1. orthorhombic VNbO4 (Cmmm, orthorhombic), (010)-plane biaxial strain: +2%: SevenNet-l3i5 (machine-learned potential) volume 11.9 Å³ per atom
2. TaVGe2 (R-3m): PET-OMat-S (machine-learned potential) (remark: not the ground state) elastic constant C44 91.69 GPa, Poisson's ratio (Hill average) 0.365, longitudinal speed of sound in a polycrystal 4.618 km/s, transverse speed of sound in a polycrystal 2.130 km/s, elastic Debye temperature 277.7 K
3. cubic MnTi2O4 (Fd-3m, cubic), +1% strain applied along the [110] axis: CHGNet 0.3.0 (machine-learned potential) energy relative to the unstrained cell 0.078 meV/atom, uniaxial stress, positive in tension 0.354 GPa
4. GaInN2 (P4/mmm): PET-MAD-S 1.6 (machine-learned potential) shear modulus (Hill average) 122.3 GPa, Young's modulus (Hill average) 308.5 GPa, elastic constant C11 404.9 GPa, elastic constant C12 77.92 GPa, elastic constant C13 162.1 GPa, elastic constant C33 323.5 GPa